Simulation summary

## amorphous In-Ga-Zn-O (In:Ga:Zn = 1:2:1), O atom (bonded to 3 In and 1 Ga; 2.78 Å from the defect) at an O vacancy with two H 2.2 and 4.7 Å away (charge +2; as one H on metal and a hydroxyl; the missing O was bonded to 2 In, 1 Ga and 1 Zn; the metals nearest to the vacant site are Zn at 2.0 Å, Ga at 2.1 Å, In at 2.5 Å, In at 2.9 Å and Ga at 3.2 Å)
DFT-r2SCAN results
remark: not checked against measurements; a learned potential made the glass; without the cell's charged background, about 0.2 eV higher per unit of positive charge; with the core hole its sign may differ
initial-state O 1s binding-energy shift (relative to its element's mean in the defect-free film): 0.43 eV
initial-state O 1s binding-energy shift (relative to the same atom without the defect): 0.28 eV